When hcp Ru(10-10) with an ordered adlayer of one O atom per primitive surface cell (cut with its top layer 0.78 Å above the next, primitive surface cell) is calculated with PBEsol + Boltzmann transport (remark: the same calculation in r2SCAN missed its lab check; the layer's order was imposed; the layer has no moiré or disorder to scatter from), the 1 - p (0 for a specular surface) is 0.457, the excess resistivity × film thickness per surface, thick-film limit, mean over current directions is 3.10 μΩ cm nm, the excess resistivity × film thickness per surface, thick-film limit, for current flow along [1-210] is 3.49 μΩ cm nm and the excess resistivity × film thickness per surface, thick-film limit, for current flow along [0001] is 2.70 μΩ cm nm.

We ran HSE06 on hydrogen on a lattice site in Ge (germanium) (q = -3, H displaced from the lattice site on relaxation, similar to a vacancy–interstitial complex) (remark: rough, as its electronic state depends on the k-points; rough, as an atom is too loosely held to be harmonic) and found that its minimum principal value of the onsite force-constant tensor Φii of the hydrogen atom is 0.7 eV/Å², its on-site force constant of H along the intermediate principal axis is 0.7 eV/Å² and its on-site IFC of H (stiffest axis) is 14.2 eV/Å².